At the DFT-PBEsol level, LiRe2 (space group P63/mmc, No. 194) shows a phonon-limited resistivity at 300 K along the best direction of 17.26 μΩ cm, a ratio of the highest to the lowest resistivity by direction of 2.57 and a resistivity at 300 K of a square wire 8 nm wide of 26.4 μΩ cm.

According to DFT-r2SCAN, TbPO4 (terbium(III) phosphate) (space group P21/c, No. 14) has a density of 6.16 g/cm³ and an energy above competing phases of 30 meV/atom.

At the DD-r2SCANH with spin-orbit coupling level, Tl5SbO5 (space group Cmc21) shows an excess of the least direct gap over the band gap by DD-r2SCANH of 0.00 eV.

At the r2SCAN+rVV10, averaged at 300 K level, Ba2MnS3 (space group Pnma, No. 62) shows a mean hole mass of 4.91 mₑ.

According to DFT-r2SCAN, CaLaNSe (space group R3m, No. 160) has a magnetic moment of 0.0 μB/atom.

At the r2SCAN+rVV10 level, Tl2Te2Br (space group I4/mmm, No. 139) shows a calculated band gap of 0.0 eV.

According to r2SCAN+rVV10, Nb2CSb2 (space group P-3m1, No. 164) has a volume of 19 Å³/atom.

At the r2SCAN+rVV10 level, cubic double perovskite Cs2BiCuBr6 shows a volume of 33 Å³/atom.

At the r2SCAN+D4 level, LiAu(OH)2 (space group Ibam, No. 72) (remark: without LO-TO splitting) shows a highest zone-center phonon of 3699 cm-1.

At the r2SCAN+rVV10 level, CaHgSn (space group P63mc) shows a formation energy of -0.6 eV/atom.

According to r2SCAN+rVV10, Li2PdF6 (space group P-31m, No. 162) has a formation energy of -2.3 eV/atom.

According to r2SCAN+rVV10, SnSO4 (tin(II) sulfate) (space group P21/m, No. 11) has a density of 4.09 g/cm³ and a cohesive energy of 4.49 eV/atom. Measurements on SnSO4 (Pnma) find a density of 4.21 g/cm³ (experimental, not X-ray).

At the DFT-r2SCAN level, Li2MoGa4 (space group I4/mmm, No. 139) shows a volume of 16 Å³/atom.

At the DFT-r2SCAN level, cubic dirubidium hexafluoromanganate shows a formation energy of -3.0 eV/atom.

According to RPBE, BaCaPt (space group Pnma, No. 62) (compare: mixture) has a volume in RPBE of 32.75 Å³ per atom and a formation energy in RPBE of -0.671 eV per atom.

According to DFT-r2SCAN, Rb2Te2 (space group Pbam, No. 55) has an electronic permittivity of 5.57.

According to DFT-r2SCAN, HgZn3 (space group P-6m2, No. 187) has a calculated band gap of 0.0 eV.

At the DFT-HSE06 level, ZnGa2SiN4 (space group I-42m, No. 121) shows a formation energy of -0.7 eV/atom.

At the DFT-r2SCAN level, NaNbSeS (space group P3m1, No. 156) shows a volume of 19 Å³/atom.

According to DFT-r2SCAN, YCoAl2 (space group Cmcm, No. 63) has a volume of 18 Å³/atom.

According to DFT-r2SCAN, CoNiBe2 (space group P4/mmm, No. 123) has a formation energy of -0.3 eV/atom.

According to DFT-r2SCAN, K2TlClF4 (space group P4/mmm, No. 123) has a volume of 18 Å³/atom.

According to rVV10, Hg5O2 (space group P-1, No. 2) has a volume of 21 Å³/atom.

At the r2SCAN+rVV10 level, AuTlPo (space group Pmma, No. 51) shows a formation energy of -0.1 eV/atom.